Calculated properties

The reaction Al* + 3 F* + 2 SiBr4(g) → Al vacancy + AlFBr2(g) + 2 SiFBr3(g) at a top Al atom (originally bonded to 3 F and 3 O) on fluorinated α-Al2O3(0001), with 10.2 F per nm² (in a rebuilt form of the surface, 1.37 nm² cell) was studied in ωB97M-V//r²SCAN+rVV10 (remark: r2SCAN+rVV10 missed its lab check on which materials etch; the starting site has a lower form; the surface has many rebuilt forms, and lower ones may exist), where its overall reaction energy per removed atom equals 3.94 eV. The reaction Hf* + 4 F* + 3 Hacac(g) → HfF(acac)3(g) + 3 HF(g) at the added Hf atom (originally bonded to 6 F) on HfF4(100) slab with one more HfF4 unit (in-plane supercell area: 1.52 nm2) was studied in HSE06-D3(BJ)//r²SCAN+rVV10 (remark: r2SCAN+rVV10 missed its lab check on which materials etch), where its overall reaction energy per removed atom equals 1.45 eV. The reaction Zr* + 4 F* + 4 HCl(g) → Zr vacancy + ZrCl4(g) + 4 HF(g) at a top Zr atom (originally bonded to already come out onto the surface, 6.4 Å from its site, and has 6 F) on F-covered monoclinic ZrO2(-111), 18.0 F atoms/nm² (1.33 nm² supercell with the surface rebuilt) was studied in rev-vdW-DF2//r²SCAN+rVV10 (remark: r2SCAN+rVV10 missed its lab check on which materials etch; the surface has many rebuilt forms, and lower ones may exist; the surface is metastable, as it has a lower form), where its overall reaction energy per removed atom equals 2.90 eV. The reaction Zn* + 2 Cl* + C2H6(g) → Zn vacancy + ZnCl(C2H5)(g) + HCl(g) at a top Zn atom (originally bonded to 4 Cl) on δ-phase ZnCl2(100) (in-plane supercell area: 1.82 nm2) was studied in rev-vdW-DF2//r²SCAN+rVV10 (remark: r2SCAN+rVV10 missed its lab check on which materials etch), where its overall reaction energy per removed atom equals 3.56 eV. Within HSE06-D3(BJ)//r²SCAN+rVV10, the reaction Al* + 3 F* + 2 H(Me2amd)(g) → Al vacancy + AlF(Me2amd)2(g) + 2 HF(g) (Me2amd = N,N'-dimethylacetamidinate) at a top Al atom (originally bonded to 4 F and 2 O) on a-AlOF (1.39 nm² supercell with the surface rebuilt) (remark: r2SCAN+rVV10 missed its lab check on which materials etch; one site of one small amorphous model) is found to have an overall reaction energy per removed atom of 5.34 eV. Within RPBE//r²SCAN+rVV10, the reaction Ag* + Cl* + CF3COOH(g) → Ag vacancy + Ag(CF3COO)(g) + HCl(g) at a top Ag atom (originally bonded to 4 Cl) on (100) AgCl surface (in-plane supercell area: 1.81 nm2) (remark: r2SCAN+rVV10 missed its lab check on which materials etch; the whole slab distorted, so it may not be the real surface) is found to have an overall reaction energy per removed atom of 1.48 eV. The reaction Hf* + 4 F* + 2 CO(g) → Hf vacancy + HfF4(CO)2(g) at a top Hf atom (originally bonded to 6 F) on amorphous HfF4 (1.39 nm² cell) was studied in r²SCAN+rVV10 (remark: not checked against measurements; one site of one small amorphous model), where its overall reaction energy per removed atom equals 2.34 eV. The etch reaction GaF3(s) + 2 Hacac(g) → GaF(acac)2(g) + 2 HF(g) of bulk GaF3 in R-3c was studied in ωB97M-V//r²SCAN+rVV10 (remark: only r2SCAN+rVV10 has a lab check's verdict), where its overall reaction energy per removed atom equals 1.57 eV. Within RPBE//r²SCAN+rVV10, the etch reaction Ru(s) + 2 HCl(g) + 2 PMe3(g) → RuCl2(PMe3)2(g) + H2(g) of bulk Ru in P63/mmc (remark: only r2SCAN+rVV10 has a lab check's verdict) is found to have an overall reaction energy per removed atom of -0.72 eV. Within HSE06-D3(BJ)//r²SCAN+rVV10, the reaction Pb* + 2 F* + CH4(g) → Pb vacancy + PbF(CH3)(g) + HF(g) at a top Pb atom (originally bonded to 7 F) on PbF2(111) in the β phase (in-plane supercell area: 1.35 nm2) (remark: r2SCAN+rVV10 missed its lab check on which materials etch; the vacancy's form may be peculiar to r2SCAN+rVV10) is found to have an overall reaction energy per removed atom of 4.65 eV. The reaction Ga* + 3 F* + 2 Hacac(g) → Ga vacancy + GaF(acac)2(g) + 2 HF(g) at a top Ga atom (originally bonded to 3 F and 2 O) on fluorinated β-Ga2O3(010) with 11.6 F/nm² (in-plane supercell area: 1.37 nm2) was studied in HSE06-D3(BJ)//r²SCAN+rVV10 (remark: r2SCAN+rVV10 missed its lab check on which materials etch; the surface is metastable, as it has a lower form), where its overall reaction energy per removed atom equals 3.29 eV. The reaction Zr* + 4 F* + Hacac(g) → ZrF3(acac)(g) + HF(g) at the added Zr atom (originally bonded to 6 F) on β-ZrF4(100) with one added ZrF4 unit (1.54 nm² cell) was studied in rev-vdW-DF2//r²SCAN+rVV10 (remark: r2SCAN+rVV10 missed its lab check on which materials etch), where its overall reaction energy per removed atom equals 1.22 eV. Within HSE06-D3(BJ)//r²SCAN+rVV10, the reaction Hf* + 4 Cl* + 2 THF(g) → Hf vacancy + HfCl4(THF)2(g) at a top Hf atom (originally bonded to 4 O and 3 Cl) on Cl-covered monoclinic HfO2(-111), 9.2 Cl atoms/nm² (in-plane supercell area: 1.31 nm2) (remark: not checked against measurements; includes the strain of a crowded layer; may include a rearrangement of the surface) is found to have an overall reaction energy per removed atom of 0.12 eV. Within rev-vdW-DF2//r²SCAN+rVV10, the etch reaction MgCl2(s) + pyridine(g) → MgCl2(py)(g) (py = pyridine) of bulk MgCl2 in R-3m (remark: only r2SCAN+rVV10 has a lab check's verdict) is found to have an overall reaction energy per removed atom of 1.01 eV. Within RPBE//r²SCAN+rVV10, the reaction In* + 3 F* + TMEDA(g) → In vacancy + InF3(TMEDA)(g) (TMEDA = tetramethylethylenediamine) at a top In atom (originally bonded to 3 O and 3 F) on fluorinated bixbyite In2O3(111), with 3.4 F per nm² (1.78 nm² cell) (remark: not checked against measurements) is found to have an overall reaction energy per removed atom of 2.38 eV. Within rev-vdW-DF2//r²SCAN+rVV10, the etch reaction SnF4(s) + 4 Hhfac(g) → Sn(hfac)4(g) + 4 HF(g) of SnF4 in its bulk form in I4/mmm (remark: only r2SCAN+rVV10 has a lab check's verdict) is found to have an overall reaction energy per removed atom of 1.43 eV. The reaction Li* + F* + Al(CH3)3(g) → Li vacancy + Li(CH3)(g) + AlF(CH3)2(g) at a top Li atom (originally bonded to 5 F) on (100) LiF surface (in-plane supercell area: 1.18 nm2) was studied in HSE06-D3(BJ)//r²SCAN+rVV10 (remark: r2SCAN+rVV10 missed its lab check on which materials etch), where its overall reaction energy per removed atom equals 4.75 eV. The etch reaction ZnO(s) + 2 Hhfac(g) → Zn(hfac)2(g) + H2O(g) of ZnO in its bulk form in P63mc was studied in r²SCAN+rVV10 (remark: a structure isn't fully relaxed), where its overall reaction energy per removed atom equals 0.12 eV. The reaction In* + 3 F* + 2 HNMe2(g) → In vacancy + InF(NMe2)2(g) + 2 HF(g) at a top In atom (originally bonded to 6 F) on (01-12) InF3 surface (in-plane supercell area: 1.17 nm2) was studied in r²SCAN+rVV10 (remark: this method missed its lab check on which materials etch), where its overall reaction energy per removed atom equals 6.04 eV. The reaction Hf* + 4 F* + 2 CH4(g) → Hf vacancy + HfF2(CH3)2(g) + 2 HF(g) at a top Hf atom (originally bonded to 6 F) on a-HfOF2 (in-plane supercell area: 1.39 nm2) was studied in HSE06-D3(BJ)//r²SCAN+rVV10 (remark: r2SCAN+rVV10 missed its lab check on which materials etch; one site of one small amorphous model), where its overall reaction energy per removed atom equals 6.99 eV. Within RPBE//r²SCAN+rVV10, the etch reaction CuCl(s) + CNCH3(g) → CuCl(CNCH3)(g) of CuCl in its bulk form in F-43m (remark: only r2SCAN+rVV10 has a lab check's verdict) is found to have an overall reaction energy per removed atom of -0.97 eV. Within ωB97M-V//r²SCAN+rVV10, the reaction Sn* + 4 F* + 3 Sn(acac)2(g) → Sn vacancy + SnF(acac)3(g) + 3 SnF(acac)(g) at a top Sn atom (originally bonded to 5 O and 1 F) on fluorinated (110) surface of rutile SnO2 bearing 9.3 F atoms per nm² (in-plane supercell area: 1.29 nm2) (remark: r2SCAN+rVV10 missed its lab check on which materials etch; sensitive to the slab's thickness) is found to have an overall reaction energy per removed atom of 5.09 eV. Within ωB97M-V//r²SCAN+rVV10, the etch reaction CoCl2(s) + CO(g) → CoCl2(CO)(g) of CoCl2 in its bulk form in R-3m (remark: only r2SCAN+rVV10 has a lab check's verdict; another spin state is close in energy) is found to have an overall reaction energy per removed atom of 2.60 eV. The etch reaction MnCl2(s) + TMEDA(g) → MnCl2(TMEDA)(g) (TMEDA = tetramethylethylenediamine) of MnCl2 in its bulk form in R-3m was studied in rev-vdW-DF2//r²SCAN+rVV10 (remark: only r2SCAN+rVV10 has a lab check's verdict), where its overall reaction energy per removed atom equals 0.04 eV. The etch reaction NiCl2(s) + CF3COOH(g) → NiCl(CF3COO)(g) + HCl(g) of NiCl2 in its bulk form in R-3m was studied in ωB97M-V//r²SCAN+rVV10 (remark: only r2SCAN+rVV10 has a lab check's verdict), where its overall reaction energy per removed atom equals 2.85 eV. The etch reaction ScF3(s) + 3 Hacac(g) → Sc(acac)3(g) + 3 HF(g) of bulk ScF3 in Pm-3m was studied in r²SCAN+rVV10, where its overall reaction energy per removed atom equals 2.48 eV. Within r²SCAN+rVV10, the reaction Zr* + 4 F* + Sn(acac)2(g) → Zr vacancy + ZrF3(acac)(g) + SnF(acac)(g) at a top Zr atom (originally bonded to already come out onto the surface, 6.4 Å from its site, and has 6 F) on F-covered monoclinic ZrO2(-111), 18.0 F atoms/nm² (1.33 nm² supercell with the surface rebuilt) (remark: this method missed its lab check on which materials etch; the surface has many rebuilt forms, and lower ones may exist; the surface is metastable, as it has a lower form) is found to have an overall reaction energy per removed atom of 2.07 eV. Within rev-vdW-DF2//r²SCAN+rVV10, the reaction Cu* + 2 Cl* + NMe3(g) → Cu vacancy + CuCl2(NMe3)(g) at a top Cu atom (originally bonded to 4 Cl) on (001) CuCl2 surface (in-plane supercell area: 1.67 nm2) (remark: not checked against measurements; a lower magnetic state may exist; its electronic state is in doubt) is found to have an overall reaction energy per removed atom of 1.53 eV. The reaction Al* + 3 F* + Zn(C2H5)2(g) → Al vacancy + AlF2(C2H5)(g) + ZnF(C2H5)(g) at a top Al atom (originally bonded to 5 F) on a-AlF3 (in-plane supercell area: 1.39 nm2) was studied in r²SCAN+rVV10 (remark: this method missed its lab check on which materials etch; one site of one small amorphous model), where its overall reaction energy per removed atom equals 4.94 eV. The etch reaction CuI(s) + pyridine(g) → CuI(py)(g) (py = pyridine) of CuI in its bulk form in F-43m was studied in RPBE//r²SCAN+rVV10 (remark: only r2SCAN+rVV10 has a lab check's verdict), where its overall reaction energy per removed atom equals -0.20 eV. The reaction La* + 3 F* + Sn(acac)2(g) → La vacancy + LaF2(acac)(g) + SnF(acac)(g) at a top La atom (originally bonded to 9 F) on LaF3(0001) (1.33 nm² cell) was studied in ωB97M-V//r²SCAN+rVV10 (remark: r2SCAN+rVV10 missed its lab check on which materials etch), where its overall reaction energy per removed atom equals 5.82 eV. Within RPBE//r²SCAN+rVV10, the etch reaction LaCl3(s) + NH3(g) → LaCl3(NH3)(g) of bulk LaCl3 in P63/m (remark: only r2SCAN+rVV10 has a lab check's verdict) is found to have an overall reaction energy per removed atom of 0.53 eV.